Simulation summary

At the LAK ΔSCF on r2SCAN geometries level, an In atom (with a share of the trapped electrons; neighbours O at 2.14, 2.20, 2.20 and 2.47 Å; nearest metal Ga at 2.60 Å; 1.71 Å from the defect) at an O vacancy (charge 0; the missing O was bonded to 1 In and 2 Ga; nearest metals Ga at 1.5 Å, In at 1.7 Å, Ga at 2.5 Å, Zn at 3.3 Å and In at 3.4 Å) in low-density a-InGaZnO4 (ρ = 5.53 g/cm³) (remark: not checked against measurements; a learned potential made the glass) shows a core-level In 3d binding-energy shift (relative to its element's mean in the defect-free film) of -0.30 eV.